First-principles data

Task: estimate the LC-ωPBE-D3(BJ)/SMD//B3LYP-D4 result for the aqueous reaction of water with the GeS2 model cluster GeH2(OH)-SGeH3 that breaks the Ge–S bond (3 additional explicit water molecules, pure water, associative mechanism) (remark: this method missed its lab check; the change with temperature is unreliable; rough, as its top isn't a saddle).
Answer: decadic logarithm of the Eyring–Polanyi rate per bond in s⁻¹ at 80 °C in neat water -2.9 and decadic logarithm of the Eyring–Polanyi rate per bond in s⁻¹ at 160 °C in neat water -1.6

Q: What does DFT-PBEsol give for hafnium in an interstitial position in zinc blende Si0.5Ge0.5 (ordered alloy, at the energy minimum of the migration path) (remark: not checked against measurements)?
A: The principal value of the isotropic elastic dipole tensor, P, for q = +1 and EF = E_VBM (positive = expansive) is 7.9 eV.

Q: What does r2SCAN+rVV10 give for a B1-SrO/B1-BaO (001) superlattice (alternating 2 and 1 cation layers, zero stress, space group I4/mmm, pseudocubic axes with a ≤ b) (remark: not checked against measurements)?
A: The a-axis lattice constant is 5.289 Å, the lattice parameter b is 5.289 Å, the c-axis lattice constant is 5.275 Å and the Vf.u. is 36.89 Å^3.

Task: estimate the DFT-r2SCAN result for HfO2:Gd,Nb (3.12 and 3.12 cat%, respectively) in the monoclinic P21/c phase (0 GPa, Hf30GdNbO64 quasirandom supercell, single configuration) (remark: not checked against measurements).
Answer: shortest cell edge in the pseudocubic setting 5.122 Å, median of the three pseudocubic lattice parameters 5.191 Å and longest pseudocubic axis 5.300 Å